Computed values

Task: estimate the r2SCAN+rVV10 result for HCl on clean Rh(111) (intact molecule, surface coverage 1.01 nm^-2) (remark: at best metastable, as a reacted form is lower in r2SCAN+rVV10).
Answer: min. d(Cl–Rh), adsorbate Cl to surface Rh 2.52 angstrom and maximum change in Cl–H bond length upon adsorption 0.017 angstrom